Computed values

* Ca₂Sb₂O₇(110) (space group Imma): band alignment in G0W0 (on r²SCAN's bands) G0W0 ionization potential of the most stable surface 8.71 eV, G0W0 electron affinity of the most stable surface 4.07 eV